First-principles data

Compound; Symmetry; Case; Theory; Computed band gap [eV]
LaCsTe2; R3m, no. 160; -1.2% uniaxial strain along [11-20]; HSE; 2.29
AuAgY2Te; P-6m2, no. 187; at 3 GPa; TM; 0.00